Calculated properties

Q: What does the study of adsorption in HSE06+D4 (starting from r²SCAN's structures) give for the (0001) surface plane of GaAl5O9 (No. 147)?
A: The F* adsorption energy ΔE_ads (hybrid DFT, HSE06+D4) is 1.31 eV.

Q: What does the study of adsorption in HSE06+D4 (starting from r²SCAN's structures) give for the (0001) surface plane of Ba2Be2HfO6 (No. 166)?
A: The F* adsorption energy ΔE_ads (hybrid DFT, HSE06+D4) is 1.20 eV.